DFT results

DFT-PBEsol gives hexagonal Li3Sb (space group P63/mmc) a lowest optical phonon frequency at Γ (imaginary shown as negative) of 54.10 cm⁻¹, an average high-frequency dielectric constant of 8.318 and a n_avg (long-wavelength limit, mean over directions) of 2.884. r2SCAN+D3(BJ) predicts that C₄H₉AsO₄S (space group #7) has a theoretical minimum direct band gap of 4.360 eV. DFT-PBEsol predicts that Ir₈Ni (space group #139) (at 10 GPa) has a volume per atom of 13.4 A^3/atom. GLLB-SC gives Mg₂SnTe₄ (space group #121) an electron band mass of 0.55 m₀. DFT-r2SCAN predicts that CaGaPb (space group P63/mmc) has a volume per atom of 26.6 A^3/atom. PET-OMat-S (machine-learned potential) gives Ta3Mo4 (space group R3m) an incompressibility of 227 GPa. r2SCAN+D3(BJ) predicts that LaH₂I (space group #166) has an elastic constant C33 of 38.98 GPa, an elastic constant C44 of 9.13 GPa and an isotropic Poisson ratio (VRH) of 0.239. AK13 predicts that C6H6AlIO2 (space group P-1) (at 0.5 GPa) (remark: doubtful) has an electron band mass of 5.73 m₀. Measurements on unstrained MgSiO3 (clinoenstatite) find a refractive index of 1.66 (at 589 nm, single value). revTPSS predicts that high-pressure clinoenstatite (MgSiO3) (space group C2/c) (-1% biaxial strain in the (100) plane) has a strong optical absorption onset E_onset at 10 μm⁻¹ of 6.602 eV, a reflectance R at λ = 589 nm of 7.076 %, a real part of the complex refractive index at 589 nm of 1.725, an optical constant k at λ = 589 nm of 0.000, a real part of the complex refractive index at 193 nm of 2.005 and an optical constant k at λ = 193 nm of 0.122. SevenNet-0 (machine-learned potential) predicts that Heusler FeCo₂Ga has an incompressibility of 172 GPa. AM05 gives a freestanding sheet of SnInBiTe₄ (+3% uniaxial strain along a shortest lattice vector, other dimensions held) an energy relative to the unstrained structure of 3.433 meV per atom and a uniaxial stress (tension positive) of 1.548 N/m. DFT (LDA) gives KSeO₂F (space group #11) (remark: doubtful: it includes the strain energy of another functional's geometry) an E_form of -1.78 eV/atom. DFT-PBEsol gives Na₂PtC₆N₆ (space group #162) (+0.5% biaxial strain in the (0001) plane) an electron band mass of 3.01 m₀. DFT-r2SCAN gives Ag₃AsS₄ (space group #31) an electron band mass of 0.17 m₀. DFT-PBEsol gives Au₄CuBi₄ (space group #121) a density of 13.23 g/cc, a nearest-neighbor distance averaged over all atoms of 2.651 Å, a unit-cell edge length a of 5.971 Å, a c-axis lattice parameter of 11.88 Å and a mean distance between the bismuth site and the 7 closest atoms of 2.953 Å. PBEsol+DMFT gives Ni₄FeGa₅ (space group #123) a max. long-lived d moment (PM state) of 0.363 μ_B, a max. instantaneous d moment of 1.719 μ_B and a quasiparticle mass enhancement of 1.322. MACE-MPA-0 (machine-learned potential) predicts that La₂SmAg (space group #139) (remark: not the ground state) has a lowest optical phonon frequency at Γ (imaginary shown as negative) of 37.76 cm⁻¹. DFT-r2SCAN gives FrAgSnCl₂F₄ (space group #5) (+1.6% biaxial strain in the (001) plane, other dimensions held) a theoretical bandgap of 3.08 eV. rVV10 predicts that C₇H₆FN₃O₄S₂ (space group #1) (+1.2% biaxial strain in the (001) plane) has a theoretical bandgap of 3.37 eV. r2SCAN+D3(BJ) predicts that Hf₂TiSSe₅ (space group #156) (+0.5% biaxial strain in the (0001) plane) has an energy relative to the unstrained structure of 0.434 meV per atom and a mean in-plane stress (negative in compression) of 0.744 GPa. DFT (LDA) gives CSe₂ (space group #136) (at 2 GPa) (remark: doubtful) a reciprocal of the direction-averaged inverse hole effective mass of 0.621 m₀. DFT-PBEsol predicts that LaCdPTe (space group #166) has an E_form of -0.83 eV/atom. r2SCAN+D3(BJ) gives GaAlNBi (space group #31) (+2.4% biaxial strain in the (010) plane) a maximum first-shell bond length around nitrogen of 2.010 Å and a perpendicular strain ε⊥ along the (010) normal of -1.623 %. HSE12 gives Hg₂PoTe (space group #123) (+2% uniaxial strain along [110]) a lowest optical phonon frequency at Γ (imaginary shown as negative) of 12.57 cm⁻¹.